compound  method  remark  metal work function after separation from the dielectric [eV]  ideal work of separation with unrelaxed surfaces [J/m2]
film of crystalline HfMo on a-ZrO2, with 4.5 interfacial O atoms per nm²  r²SCAN  a learned potential made the glass  4.172  3.896
film of crystalline WAlN2 on a-HfO2, with 2 interfacial O atoms per nm²  r²SCAN  a learned potential made the glass  4.698  4.064
film of Cr3Pt on a-Al2O3  r²SCAN  a learned potential made the glass  4.172  2.292
film of crystalline Ag3Ni on a-ZrO2  r²SCAN  a learned potential made the glass  4.414  0.908